Task: estimate the RPBE + transition-state theory with r²SCAN vibrations result for cubic cobalt monosilicide (CoSi) [P213, #198] (off-stoichiometric, +0.2 at.% Si) (remark: the same calculation in r2SCAN missed its lab check on diffusion in compounds; the vibrations' electronic state is unsure; a lower path may exist).
Answer: base-10 logarithm of the net-transport diffusion coefficient of silicon, as distinct from its tracer value, in cm²/s at 100 °C -46.3, base-10 logarithm of the net-transport diffusion coefficient of silicon, as distinct from its tracer value, in cm²/s at 300 °C -29.3 and base-10 logarithm of the net-transport diffusion coefficient of silicon, as distinct from its tracer value, in cm²/s at 400 °C -24.6